Calculated properties

HSE06 gives Br at the As position in ordered In0.75Al0.25As in P-43m (ordered alloy, chemical potentials referenced to the elemental phases) (remark: not checked against measurements) a formation energy for E_F in the middle of the band gap of 0.08 eV, a ground-state defect charge for E_F − E_V = E_g/2 of 2 e and a formation energy in the +2 charge state with the Fermi level at the valence band maximum of -0.95 eV. HSE06 gives Rh(Al) in ordered In₀.₅Al₀.₅P in P-4m2 (atoms exchanged with reservoirs of the pure elements) (remark: a hybrid suits this metal reservoir poorly; not checked against measurements) a formation energy for E_F in the middle of the band gap of 1.91 eV, a ground-state defect charge for E_F − E_V = E_g/2 of -1 e, a formation energy in the +2 charge state with the Fermi level at the valence band maximum of 1.51 eV, a formation energy in the -1 charge state with the Fermi level at the valence band maximum of 3.04 eV and a formation energy in the -2 charge state with the Fermi level at the valence band maximum of 4.94 eV.